Simulation summary

Within DFT-PBEsol, La2Co2GaAs (Imm2) is found to have a mass density of 7.443 g cm⁻³, an average nearest-neighbor distance of 2.573 Å, an a of 4.169 Å, a b of 4.177 Å, a cell length c of 13.84 Å and a mean distance d_avg of the 3 nearest atoms from the Co site of 2.360 Å.

W2Co (Fmmm) was studied in DFT-PBEsol, where its mass density equals 17.20 g cm⁻³, its average nearest-neighbor distance equals 2.536 Å, its a equals 3.532 Å, its b equals 3.955 Å, its cell length c equals 11.80 Å and its mean distance d_avg of the 8 nearest atoms from the W site equals 2.632 Å.

Within DFT-PBEsol, HfZrSe4 (P21/m) is found to have a mass density of 6.102 g cm⁻³, an average nearest-neighbor distance of 2.582 Å, an a of 7.445 Å, a b of 5.300 Å, a cell length c of 8.077 Å and a β (conventional cell) of 90.16 degrees.

Within DFT-PBEsol, Fe (Fm-3m) (+4.5% biaxial strain in the (110) plane) is found to have a mass density of 8.699 g cm⁻³, an average nearest-neighbor distance of 2.382 Å, a shortest Fe–X distance (X in the first shell) of 2.382 Å and a first-shell Fe bond distance (max.) of 2.516 Å. In experiments on unstrained Fe (Im-3m), the density is 7.874 g/cm³ (at STP).

CdBeF4 (Cmmm) was studied in DFT-PBEsol, where its mass density equals 4.939 g cm⁻³, its average nearest-neighbor distance equals 1.821 Å, its a equals 6.505 Å, its b equals 6.720 Å, its cell length c equals 3.037 Å and its mean distance d_avg of the 6 nearest atoms from the Be site equals 1.826 Å.

CsKTe (F-43m) was studied in DFT-PBEsol, where its mass density equals 3.235 g cm⁻³, its average nearest-neighbor distance equals 3.683 Å, its a equals 8.505 Å and its mean distance d_avg of the 8 nearest atoms from the Te site equals 3.683 Å.

NaCu2 (Fd-3m) was studied in DFT-PBEsol, where its mass density equals 5.512 g cm⁻³, its average nearest-neighbor distance equals 2.664 Å, its a equals 7.125 Å and its mean distance d_avg of the 6 nearest atoms from the Cu site equals 2.519 Å.

InLuO3 (P3m1) was studied in DFT-PBE, where its mass density equals 8.781 g cm⁻³, its average nearest-neighbor distance equals 2.199 Å, its a equals 3.513 Å, its cell length c equals 5.977 Å and its mean distance d_avg of the 7 nearest atoms from the In site equals 2.336 Å. Experimentally, InLuO3 (P63cm) has a density of 8.3 g/cm³.